compound  method  Eckart tunnelling factor κ at 100 °C for the highest TS  Eckart tunnelling factor κ at 200 °C for the highest TS  Eckart tunnelling factor κ at 300 °C for the highest TS  Eckart tunnelling factor κ at 400 °C for the highest TS
HfCl4 + HI → HfCl3I + HCl (gas-phase protonolysis)  ωB97M-V//ωB97X-D3(BJ)  1.1  1.1  1.1  1